First-principles data

At the GGA-PBEsol level, Mo2CGe [R3m] shows a resistivity times mean free path, ρλ (mean over directions) of 9.374 10⁻¹⁶ Ω m², a resistivity times mean free path, ρλ (in the basal plane) of 8.034 10⁻¹⁶ Ω m², a resistivity times mean free path, ρλ (along c) of 14.07 10⁻¹⁶ Ω m², a Poisson's ratio (Hill average) of 0.338, a longitudinal speed of sound in a polycrystal of 6.138 km/s and a transverse speed of sound in a polycrystal of 3.037 km/s. According to GGA-PBEsol, Lu2SiSe [P4/mmm] has a resistivity times mean free path, ρλ (mean over directions) of 31.16 10⁻¹⁶ Ω m², a resistivity times mean free path, ρλ (in the basal plane) of 30.87 10⁻¹⁶ Ω m², a resistivity times mean free path, ρλ (along c) of 31.77 10⁻¹⁶ Ω m², a Poisson's ratio (Hill average) of 0.248, a longitudinal speed of sound in a polycrystal of 4.127 km/s and a transverse speed of sound in a polycrystal of 2.389 km/s. According to GGA-PBEsol, Ga2 Pd1 Y1 [R-3m] has a resistivity times mean free path, ρλ (mean over directions) of 14.01 10⁻¹⁶ Ω m², a resistivity times mean free path, ρλ (in the basal plane) of 11.13 10⁻¹⁶ Ω m², a resistivity times mean free path, ρλ (along c) of 29.05 10⁻¹⁶ Ω m², a Poisson's ratio (Hill average) of 0.321, a longitudinal speed of sound in a polycrystal of 4.470 km/s and a transverse speed of sound in a polycrystal of 2.297 km/s. According to GGA-PBEsol, Mo2 Nb1 Pt1 [P4/mmm] has a resistivity times mean free path, ρλ (mean over directions) of 5.454 10⁻¹⁶ Ω m², a resistivity times mean free path, ρλ (in the basal plane) of 5.701 10⁻¹⁶ Ω m², a resistivity times mean free path, ρλ (along c) of 5.018 10⁻¹⁶ Ω m² and a Poisson's ratio (Hill average) of 0.366. According to GGA-PBEsol, Cu1 Ir2 Rh1 [I-4m2] has a resistivity times mean free path, ρλ (mean over directions) of 6.471 10⁻¹⁶ Ω m², a resistivity times mean free path, ρλ (in the basal plane) of 5.305 10⁻¹⁶ Ω m², a resistivity times mean free path, ρλ (along c) of 11.54 10⁻¹⁶ Ω m², a Poisson's ratio (Hill average) of 0.301, a longitudinal speed of sound in a polycrystal of 5.366 km/s and a transverse speed of sound in a polycrystal of 2.861 km/s. At the GGA-PBEsol level, N2 V1 Y1 [R-3m] shows a resistivity times mean free path, ρλ (mean over directions) of 13.35 10⁻¹⁶ Ω m², a resistivity times mean free path, ρλ (in the basal plane) of 12.46 10⁻¹⁶ Ω m², a resistivity times mean free path, ρλ (along c) of 15.58 10⁻¹⁶ Ω m², a Poisson's ratio (Hill average) of 0.235, a longitudinal speed of sound in a polycrystal of 8.305 km/s and a transverse speed of sound in a polycrystal of 4.885 km/s. At the GGA-PBEsol level, Al1 Ti1 Zn1 [P-6m2] shows a resistivity times mean free path, ρλ (mean over directions) of 18.35 10⁻¹⁶ Ω m², a resistivity times mean free path, ρλ (in the basal plane) of 41.63 10⁻¹⁶ Ω m², a resistivity times mean free path, ρλ (along c) of 8.663 10⁻¹⁶ Ω m², a Poisson's ratio (Hill average) of 0.204, a longitudinal speed of sound in a polycrystal of 6.781 km/s and a transverse speed of sound in a polycrystal of 4.134 km/s. According to GGA-PBEsol, Ir1 Mg1 Zn2 [P4/mmm] has a resistivity times mean free path, ρλ (mean over directions) of 8.403 10⁻¹⁶ Ω m², a resistivity times mean free path, ρλ (in the basal plane) of 8.646 10⁻¹⁶ Ω m², a resistivity times mean free path, ρλ (along c) of 7.956 10⁻¹⁶ Ω m², a Poisson's ratio (Hill average) of 0.318, a longitudinal speed of sound in a polycrystal of 4.551 km/s and a transverse speed of sound in a polycrystal of 2.350 km/s. At the GGA-PBEsol level, hcp Cd [P63/mmc] (-0.75% uniaxial strain along [11-20]) (remark: doubtful: two programs disagree under PBEsol) shows a resistivity times mean free path, ρλ (mean over directions) of 10.98 10⁻¹⁶ Ω m². At the GGA-PBEsol level, Ge1 Ru1 Ti1 [P-6m2] shows a resistivity times mean free path, ρλ (mean over directions) of 8.079 10⁻¹⁶ Ω m², a resistivity times mean free path, ρλ (in the basal plane) of 8.965 10⁻¹⁶ Ω m², a resistivity times mean free path, ρλ (along c) of 6.745 10⁻¹⁶ Ω m², a Poisson's ratio (Hill average) of 0.397, a longitudinal speed of sound in a polycrystal of 5.466 km/s and a transverse speed of sound in a polycrystal of 2.257 km/s. According to GGA-PBEsol, ScPt2In [P4/mmm] has a resistivity times mean free path, ρλ (mean over directions) of 12.86 10⁻¹⁶ Ω m², a resistivity times mean free path, ρλ (in the basal plane) of 8.954 10⁻¹⁶ Ω m², a resistivity times mean free path, ρλ (along c) of 101.6 10⁻¹⁶ Ω m² and a Poisson's ratio (Hill average) of 0.359. At the GGA-PBEsol level, V2CGe [R3m] shows a resistivity times mean free path, ρλ (mean over directions) of 10.80 10⁻¹⁶ Ω m², a resistivity times mean free path, ρλ (in the basal plane) of 9.782 10⁻¹⁶ Ω m², a resistivity times mean free path, ρλ (along c) of 13.63 10⁻¹⁶ Ω m², a Poisson's ratio (Hill average) of 0.259, a longitudinal speed of sound in a polycrystal of 7.290 km/s and a transverse speed of sound in a polycrystal of 4.160 km/s.